We ran LDA+SOC on a (110) slab of AlMoTi2 (about 14 Å thick, with W for the outermost Ti) and found that its D(E) averaged from about 0.2 eV below to about 0.2 eV above EF is 0.658 states/eV per atom.
We ran HISS on CrIr5 (P4/mmm) and found that its D(E) averaged from about 0.2 eV below to about 0.2 eV above EF is 0.569 states/eV per atom.
When the Zn3PtCa (110) surface (No. 63) (10.3 Å film) is calculated with HSE06, the D(E) averaged from about 0.2 eV below to about 0.2 eV above EF is 0.330 states/eV per atom.
When a (11-20) slab of Al2Pt4YMg (about 9 Å thick (on the ordered crystal's own axes), with Cd for the outermost Mg) is calculated with HISS, the D(E) averaged from about 0.2 eV below to about 0.2 eV above EF is 0.335 states/eV per atom.
We ran OFR2 on Ag5Se2S (Imm2) and found that its D(E) averaged from about 0.2 eV below to about 0.2 eV above EF is 0.515 states/eV per atom.
We ran HSEsol+SOC on the RhLaSi2 (100) surface (No. 11) (8.8 Å film) and found that its D(E) averaged from about 0.2 eV below to about 0.2 eV above EF is 0.349 states/eV per atom.
We ran PBEsol on the (100) surface of Cu8GaAl2 (P-1) (3.5 Å film) and found that its D(E) averaged from about 0.2 eV below to about 0.2 eV above EF is 0.398 states/eV per atom.
We ran PBEsol on the (010) surface of Y2PdGe (Amm2) (11.6 Å film) and found that its D(E) averaged from about 0.2 eV below to about 0.2 eV above EF is 0.786 states/eV per atom.
When the SnPd4Y2 (10-11) surface (No. 166) (7.7 Å film) is calculated with TM, the D(E) averaged from about 0.2 eV below to about 0.2 eV above EF is 0.563 states/eV per atom.
When the Pd2La3Si2N3 (100) surface (No. 139) (7.7 Å film) is calculated with PBEsol, the D(E) averaged from about 0.2 eV below to about 0.2 eV above EF is 0.533 states/eV per atom.
When the YCa3 (101) surface (No. 129) (11.1 Å film) is calculated with HISS, the D(E) averaged from about 0.2 eV below to about 0.2 eV above EF is 1.032 states/eV per atom.
When the Zr2Hf2CN (100) surface (No. 65) (11.3 Å film) is calculated with GAM, the D(E) averaged from about 0.2 eV below to about 0.2 eV above EF is 0.703 states/eV per atom.
We ran r2SCAN+D4 on the Au2Yb (110) surface (No. 139) (12.9 Å film) (remark: doubtful) and found that its D(E) averaged from about 0.2 eV below to about 0.2 eV above EF is 0.258 states/eV per atom.
When the AlCuLaSi2 (100) surface (No. 119) (4.1 Å film) is calculated with PBEsol (remark: doubtful), the D(E) averaged from about 0.2 eV below to about 0.2 eV above EF is 0.721 states/eV per atom.
We ran r2SCAN+SOC on the AlZnLa (100) surface (No. 12) (7.6 Å film) and found that its D(E) averaged from about 0.2 eV below to about 0.2 eV above EF is 0.743 states/eV per atom.
When the AlPd4Sc5 (101) surface (No. 123) (9.7 Å film) is calculated with HSE06, the D(E) averaged from about 0.2 eV below to about 0.2 eV above EF is 0.522 states/eV per atom.
When a (110) film of ZrAg4 (about 14 Å thick ({210} on the underlying cubic axes), with Cu for the outermost Ag) is calculated with HSE06, the D(E) averaged from about 0.2 eV below to about 0.2 eV above EF is 0.330 states/eV per atom.
We ran r2SCAN+SOC on the Nb2ZrN (100) surface (No. 129) (6.6 Å film) and found that its D(E) averaged from about 0.2 eV below to about 0.2 eV above EF is 0.895 states/eV per atom.
We ran PBEsol on the (10-10) surface of RuAl6Si2 (P-62m) (17.5 Å film) and found that its D(E) averaged from about 0.2 eV below to about 0.2 eV above EF is 0.262 states/eV per atom.
When the (110) surface of ScPtAgIn (F-43m) (11.6 Å film) is calculated with LDA (remark: doubtful), the D(E) averaged from about 0.2 eV below to about 0.2 eV above EF is 0.536 states/eV per atom.
We ran HSE12 on the Ga3Pt2Sc3 (10-10) surface (No. 189) (12.2 Å film) and found that its D(E) averaged from about 0.2 eV below to about 0.2 eV above EF is 0.358 states/eV per atom.
We ran r2SCAN on the ZnIr3 (11-20) surface (No. 187) (5.4 Å film) and found that its D(E) averaged from about 0.2 eV below to about 0.2 eV above EF is 1.142 states/eV per atom.
We ran PBEsol on a (0001) film of Co2Se3 (about 10 Å thick, with Cr for the outermost Co) (remark: doubtful: the cells may differ in a second way, such as a distortion that only some of them made, so their differences needn't come from the stated change) and found that its D(E) averaged from about 0.2 eV below to about 0.2 eV above EF is 0.587 states/eV per atom.
We ran PBEsol on Al5Sc4Ba (No. 123) and found that its D(E) averaged from about 0.2 eV below to about 0.2 eV above EF is 0.545 states/eV per atom, its G_VRH is 26.28 GPa, its Young's modulus (Voigt–Reuss–Hill average) is 69.28 GPa, its single-crystal elastic constant C11 is 65.51 GPa, its single-crystal elastic constant C12 is 61.95 GPa and its single-crystal elastic constant C13 is 57.28 GPa.